Simulation summary

amorphous phase of In-Ga-Zn-O with 5:1:6 cation stoichiometry, O atom (bonded to 3 In and 1 Zn; 3.77 Å from the defect) at an O vacancy holding two H (charge +2; as one H on metal and a hydroxyl; the missing O was bonded to 3 In; nearest metals In at 2.0 Å, In at 2.3 Å, In at 2.6 Å, In at 2.9 Å and In at 3.3 Å) / DFT-r2SCAN (remark: such values missed their lab check; a learned potential made the glass; the sign means little, as η is near 1) / NQCC C_Q for ¹⁷O 1.96 MHz / quadrupolar asymmetry parameter ηQ 0.96